Computed values

## freestanding (001)-oriented Hf0.5Zr0.5O2 thin film 6 cation layers thick, cut from the ferroelectric orthorhombic Pca2_1 phase, polar axis c, Hf and Zr in alternate planes, with 1 × (O replaced by N on the positive face and O replaced by F on the negative face) per 26 Å² cell
one-shot HSE06 on r2SCAN+rVV10 orbitals and geometries results
remark: not checked against measurements; the k-mesh can miss a band edge
EA (bulk band edge, positive polar face): 3.02 eV
electron affinity χ of the negatively poled surface, referenced to the bulk conduction band minimum: 2.57 eV